First-principles data

According to ωB97X-D3(BJ), the transition state for gas-phase oxidative addition of H<sub>2</sub>O to Ru(CH<sub>2</sub>CHCHCH<sub>2</sub>)(CO)<sub>2</sub> to give RuH(CH<sub>2</sub>CHCHCH<sub>2</sub>)(OH)(CO)<sub>2</sub> (on the S = 0 spin surface) has a O-H distance (breaking bond) of 1.55 Å, a O-H Mayer bond order (breaking bond) of 0.24, a Ru-O distance (forming bond) of 2.13 Å, a Ru-O Mayer bond order (forming bond) of 0.62, a Ru-H distance (forming bond) of 1.59 Å and a Ru-H Mayer bond order (forming bond) of 0.62.

At the ωB97X-D3(BJ) level, the gas-phase abstraction SiH(N(CH3)2)3 + O → Si(N(CH3)2)3 + OH shows a O-H distance (new bond in the second product) of 0.98 Å, a O-H Mayer bond order (new bond in the second product) of 0.99 and a Hirshfeld charge on the O in the second product of -0.17 e.

At the ωB97X-D3(BJ) level, the abstraction reaction Si(OCH<sub>3</sub>)<sub>4</sub> + O → Si(OCH<sub>2</sub>)(OCH<sub>3</sub>)<sub>3</sub> + OH in the gas phase shows a O-H distance (new bond in the second product) of 0.98 Å, a O-H Mayer bond order (new bond in the second product) of 0.99 and a Hirshfeld charge on the O in the second product of -0.17 e.